Crystal & Symmetry & System & Functional & Remark & Result \\
\hline
amorphous In-Ga oxide (In:Ga = 2:1) & - & O atom (bonded to 3 In; 3.23 Å from the defect) at two interstitial H from a split H2 (charge 0; as one H on metal and a hydroxyl; the metals nearest to either H are In at 1.7 Å, Ga at 2.5 Å, In at 2.7 Å, In at 2.8 Å and In at 3.0 Å) & HSE06 on r²SCAN geometries & such values missed their lab check; a learned potential made the glass & quadrupole coupling C_Q of ¹⁷O 4.62 MHz \\
a-In–Ga–Zn–O with cation ratio In:Ga:Zn = 3:1:1 & - & In atom (neighbours O at 2.05, 2.12, 2.18 and 2.19 Å; H at 1.72 Å; nearest metal In at 3.02 Å; 1.72 Å from the defect) at an O vacancy with one H 2.4 Å away (charge 0; as H on metal; the missing O was bonded to 3 In and 1 Ga; the metals nearest to the vacant site are Ga at 1.6 Å, In at 2.3 Å, In at 2.5 Å, In at 3.6 Å and Ga at 3.8 Å) & r2SCAN meta-GGA & not checked against measurements; a learned potential made the glass; it may ionize in a larger cell; this method's Ga and In couplings were 30 to 70% too small in two measured radicals; the isotropic part lacks core polarization; this form is never the stable one in HSE06 & isotropic ¹¹⁵In hyperfine coupling -126 MHz; principal ¹¹⁵In hyperfine value (smallest in size) -112 MHz; principal ¹¹⁵In hyperfine value (middle in size) -131 MHz; principal ¹¹⁵In hyperfine value (largest in size) -136 MHz \\
gaseous HfF4(PMe3) & - & name: tetrafluoro(trimethylphosphine)hafnium & G0W0@ωB97X-D3(BJ)//ωB97X-D3(BJ) & not checked against measurements & binding energy of occupied level 13 (counted from the highest, with levels of like energy grouped) 23.4 eV; binding energy of occupied level 14 (counted from the highest, with levels of like energy grouped) 25.2 eV; binding energy of occupied level 15 (counted from the highest, with levels of like energy grouped) 34.9 eV; binding energy of occupied level 16 (counted from the highest, with levels of like energy grouped) 35.6 eV \\
amorphous Si₂N₂O terminated with 1.7 NH₂, 3.4 OH and 3.4 NH per nm² & - & surface N atom (bonded to 2 H and Si, and to Zr of the adsorbate; level with the adsorbate-free surface's top heavy atom; one of 2 alike) beside intact adsorbed ZrCl4, coverage 0.85 per nm² & r²SCAN+rVV10 & one small patch, and a learned potential made the glass; the surface is metastable, as it has a lower form & bond length N-H 1.02 Å; bond length N-Si 1.76 Å; bond length N-Zr (to the adsorbate) 2.50 Å \\
rocksalt MgO/ZnO (111) superlattice & - & 3 and 1 cation planes in turn, stress-free & HSE06 on r²SCAN+rVV10 geometries & not checked against measurements & energy relative to 0.75 rock-salt MgO + 0.25 wurtzite ZnO 65.6 meV per formula unit \\
the aqueous cleavage of the In-O bond of In(OH)F(H2O)-OIn(OH)2(H2O) (a cluster model of In2O3) by acid hydrolysis with H3O⁺ & - & 3 further explicit waters, etchant at 1 mol/L, hydrolysis & B3LYP-D4/C-PCM & this method missed its lab check; the metal has fewer neighbors than in many solids, so may react far more easily than its film; the metal may hold too few waters; ωB97M-V's barriers on metals are below measured ones; forms with a further bridge, which can be much lower, were left out & Gibbs energy rise at 25 °C (between the two points that set ωB97M-V's barrier) 36.6 kJ/mol \\
HfO₂(-111) (monoclinic, clean surface) & - & band of the antisymmetric Hf-O stretch of O bonded to three Hf and Mo (mixed with the Hf-F stretch of F bonded to Hf and Mo; one mode per cell) at the reacting site after the step MoF6 → MoF5* + F*, 1.3 nm² cell & r²SCAN+rVV10 & other bonds also changed, which the equation doesn't show; the product may have lower forms & mean length of the stretching bonds 2.265 Å; Cartesian force constant between the bond's two atoms (along the bond) 0.9 eV/Å² \\
amorphous Ga₂O₃ & - & O atom (bonded to 3 Ga; 3.85 Å from the defect) at an O vacancy holding two H (charge +2; as one H on metal and a hydroxyl; the missing O was bonded to 3 Ga; nearest metals Ga at 1.8 Å, Ga at 1.9 Å, Ga at 2.3 Å, Ga at 3.0 Å and Ga at 3.7 Å) & r2SCAN meta-GGA & such values missed their lab check; a learned potential made the glass & quadrupole coupling C_Q of ¹⁷O 4.84 MHz; field-gradient asymmetry η 0.64 \\
GaP & - & V_P–Mg_Ga complex, charge +1, spin 1/2, about C3v symmetry, nucleus: P with 4 Ga at 2.32 to 2.39 Å, 2.32 Å from the atom with the most spin, mean of 3 alike & HSE06 hybrid DFT & this charge is never the stable one; the isotropic part lacks core polarization & isotropic ³¹P hyperfine coupling a 2.34 MHz; axial ³¹P hyperfine coupling b (A∥ = a + 2b) 5.87 MHz \\
(2×1)-reconstructed Si₀.₅Ge₀.₅(100) surface with each dimer atom terminated by one chlorine atom & - & etch step (*Si)2(*SiCl)GeCl + H(g) → (*Si)(*SiCl)GeHCl + *Si• (H• breaking the Ge-Si back bond, from the Ge side), at a site with one Ge that starts bonded to Cl at 2.16, Si at 2.40, Si at 2.41 and Si at 2.46 Å, whose 2.41 Å bond breaks, 1.22 nm² cell & HSE06-D3(BJ)//r²SCAN+rVV10 & not checked against measurements; one random arrangement of the alloy & reaction energy (from the separated reactants to the product) -0.74 eV \\
Al3Sc & Pm-3m & randomly placed Ni atoms on Al sites, 2.9 per 100 lattice sites, or 4% of the Al sites & LDA on PBEsol geometries & - & density of states at the Fermi level 0.33 states/(eV atom) \\
ZrHfO₄ & #7 & Ga_Hf–Ga_Hf complex, polar orthorhombic phase, Hf and Zr in alternate (001) planes, charge -1, spin 1/2, about C1 symmetry, nucleus: Zr with 7 O at 2.03 to 2.29 Å, 2.19 Å from the atom with the most spin & HSE06 hybrid DFT & this charge is never the stable one; the isotropic part lacks core polarization & axial ⁹¹Zr hyperfine coupling b (A∥ = a + 2b) -0.45 MHz \\
ZrSiO₄ & #141 & V_Zr–P_Si complex, charge -1 & r2SCAN meta-GGA & - & Bader charge of Si (one atom 3.3 Å from the defect's centre) 3.17 e; Bader charge of O (one atom 3.6 Å from the defect's centre) -0.84 e; Bader charge of O (one atom 4.0 Å from the defect's centre) -1.46 e; Bader charge of Zr (one atom 4.4 Å from the defect's centre) 2.74 e; Bader charge of Si (one atom 4.4 Å from the defect's centre) 3.17 e; Bader charge of Zr (one atom 4.5 Å from the defect's centre) 2.75 e \\
the reaction BH3* → BH2* + H* on Ru(10-15) precovered with 1.8 acac per nm² & - & 1.69 nm² cell, acac: acetylacetonate & r²SCAN+rVV10//rev-vdW-DF2 & the same calculation in rev-vdW-DF2 missed its lab check on clean surfaces' barriers; the barrier may be too high, as the path starts above the reactants' lowest state & activation barrier from the adsorbed reactant 0.39 eV; reverse activation barrier from the separately adsorbed products 1.25 eV \\
Ta2C & P-3m1 & Pd on Ta's site, rich limits set by the pure elements or spontaneous vacancies, ignoring other compounds & optB86b-vdW on r²SCAN geometries & not checked against measurements & solution energy (Ta-rich, Pd from bulk Pd) 2.50 eV; solution energy (C-rich, Pd from bulk Pd) 1.50 eV \\
transfer of one hydrogen atom from CH₃CH₂OH* to the surface, leaving CH₂CH₂OH*, on Rh(111) initially covered with 1.9 Cp rings/nm² & - & 1.57 nm² cell & harmonic transition-state theory on RPBE//rev-vdW-DF2 & the reactant is unbound in this method, so this means little & log10 of the forward rate constant in s⁻¹ (200 °C) 2.6; log10 of the forward rate constant in s⁻¹ (300 °C) 4.3; log10 of the forward rate constant in s⁻¹ (400 °C) 5.5 \\
C adatom with one dangling bond and three Si back-bonds, positioned over a second-layer C, near the 4H-SiC/SiO₂ interface on the polar faces & - & 0.5 Å into the amorphous SiO2 from interface 1, the Si face, (0001), of 4H-SiC against SiO2, total charge 0, reaction: among the atoms of C• + H2O, a step that breaks Si-C and O-H and forms C-H & r2SCAN meta-GGA & one path at one site in one model; a more direct path may be much lower; not checked against measurements & reverse barrier 3.30 eV \\
the reaction SiH3Cl* → SiH3* + Cl* on Si-terminated C54-TiSi2(111) precovered with 5.9 I per nm² & - & 1.36 nm² cell & harmonic transition-state theory on RPBE//rev-vdW-DF2 & the surface itself rearranges; the layer has a lower arrangement that the search missed; the path may rise further; only an estimate, as no saddle converged & log10 of the backward rate constant in s⁻¹ (300 °C, per site at unit coverages) 8.1 \\
a-In–Ga–Zn–O with cation ratio In:Ga:Zn = 3:1:2 & - & In atom (neighbours O at 2.04, 2.08, 2.18, 2.22 and 2.28 Å; nearest metal Zn at 3.14 Å; 2.27 Å from the defect) at an O vacancy (charge +2; the missing O was bonded to 4 In; nearest metals In at 2.3 Å, In at 2.4 Å, In at 2.5 Å, In at 2.6 Å and Ga at 3.5 Å) & LAK on r²SCAN geometries & such values missed their lab check, which had only other elements; a learned potential made the glass & quadrupole coupling C_Q of ¹¹⁵In 310 MHz; field-gradient asymmetry η 0.70 \\
AlN & - & Sc_Al–Hf_Al complex, charge 0, spin 1/2, about C1 symmetry, nucleus: Al with 4 N at 1.84 to 1.91 Å, 3.14 Å from the atom with the most spin & DD-PBE0 on HSE06 geometries & the isotropic part lacks core polarization & isotropic ²⁷Al hyperfine coupling a 16.9 MHz; axial ²⁷Al hyperfine coupling b (A∥ = a + 2b) 0.81 MHz \\
the aqueous cleavage of the Si-N bond of Si(NH2)3-N(CH3)SiH3 (a cluster model of SiCN) by water & - & 3 further explicit waters, in pure water, associative path & r²SCAN-D4/SMD//B3LYP-D4 & this method missed its lab check; ωB97M-V's Si-N barriers are far below those from measured etch rates & Gibbs energy barrier at 25 °C (largest rise from the reactants or any minimum reached first) 78.6 kJ/mol; log10 of the Eyring rate per bond in s⁻¹ (25 °C, in pure water) -1.0 \\
bare amorphous Al2O3 & - & Cl atom (bonded to Zr, and to Al of the surface; one of 2 alike) of intact adsorbed ZrCl4, coverage 0.90 per nm² & r²SCAN on r²SCAN+rVV10 geometries & one small patch, and a learned potential made the glass; at best metastable, as a reacted form is lower & Bader charge of Cl (ground state) -0.72 e; Bader charge of Cl (with the core hole, counting its charge) 0.02 e; adsorbate's gain of Bader electrons with the core hole (which overstates the charge transfer) 0.15 \\
cubic Y2O3 & Ia-3 & Ge on Y's site next to interstitial O, charge +2, spin 1/2, on the Y site with 6 O at a mean 2.28 Å, about C1 symmetry, nucleus: O with 1 O at 1.44 Å, 1 Ge at 1.92 Å and 2 Y at 2.54 to 2.68 Å, part of the defect, 2.58 Å from the atom with the most spin & HSE06 hybrid DFT & - & isotropic ¹⁷O hyperfine coupling a -15.8 MHz; axial ¹⁷O hyperfine coupling b (A∥ = a + 2b) -12.7 MHz; quadrupole coupling eQVzz/h of ¹⁷O -16.7 MHz; field-gradient asymmetry η 0.28; net spin on the atom (in its Voronoi cell) 0.065 electrons; net s spin on the atom (in its PAW sphere) 0.002 electrons \\
the aqueous oxidation of the Si-Ge bond of SiH(OH)2-GeH3 (a cluster model of SiGe) by H2O2 with F⁻ & - & 3 further explicit waters, etchant at 1 mol/L, its parts already together, multistep oxidation & LC-ωPBE-D3(BJ)/SMD//B3LYP-D4 & this method missed its lab check & Gibbs energy of the reactant complex relative to the separated reactants (25 °C) 9.2 kJ/mol; Gibbs energy of the first transition state relative to the separated reactants (Si-F forms, 25 °C) 36.5 kJ/mol; Gibbs energy of the first intermediate relative to the separated reactants (adduct, 25 °C) 29.0 kJ/mol; Gibbs energy of the second intermediate relative to the separated reactants (with the bond broken and a new group on the center, 25 °C) 18.2 kJ/mol; Gibbs energy of the third transition state relative to the separated reactants (Ge-O forms, O-O breaks and 2 H transfers, 25 °C) 85.7 kJ/mol; Gibbs energy of the product complex relative to the separated reactants (25 °C) -459.1 kJ/mol \\